Calculations on an O vacancy with added F (charge +1; 1.2 Å into the amorphous HfO2 from the interface; nearest its centre are F at 0.0 Å, Hf at 2.1 Å and Hf at 2.2 Å) in a stack of amorphous HfO2/amorphous SiO2 heterostructure with PBEsol on HSE06 geometries (remark: atoms' shifts narrowly missed their lab check; one small model of the interface; includes a wider rearrangement of the stack) yield an initial-state O 1s XPS shift produced by the defect at a single atomic site 3.4 Å from its center of -0.14 eV, an initial-state Hf 4f XPS shift produced by the defect at a single atomic site 3.7 Å from its center of -0.13 eV, an initial-state O 1s XPS shift produced by the defect at a single atomic site 3.7 Å from its center of 0.19 eV and an initial-state Hf 4f XPS shift produced by the defect at a single atomic site 4.0 Å from its center of -0.10 eV.

With PBEsol on HSE06+D3(BJ) geometries, we obtain for an O dangling bond (backed by one Al) (charge -1; 1.7 Å into the amorphous Al2O3 from the interface; nearest its centre are O at 0.0 Å, H at 1.0 Å and Al at 1.8 Å) in a stack of a-Al2O3/1L-WSe2 heterostructure (remark: atoms' shifts narrowly missed their lab check; one small model of the interface; includes a wider rearrangement of the stack; a bond of the stack has broken; the defect has rebonded away from its first site) an initial-state O 1s XPS shift produced by the defect at a single atomic site 0.0 Å from its center of 0.01 eV, an initial-state Al 2p XPS shift produced by the defect at a single atomic site 1.8 Å from its center of 0.31 eV, an initial-state Al 2p XPS shift produced by the defect at a single atomic site 2.0 Å from its center of -0.17 eV, an initial-state O 1s XPS shift produced by the defect at a single atomic site 2.4 Å from its center of -0.37 eV, a defect-induced initial-state O 1s binding-energy shift for one atom 2.7 Å from the defect center (3rd highest value among 3 site types at that distance) of -0.76 eV and a change in O 1s binding energy on introducing the defect (initial-state model, single-atom value, 2nd highest among 3 kinds of site 2.7 Å from the defect centre) of -0.39 eV.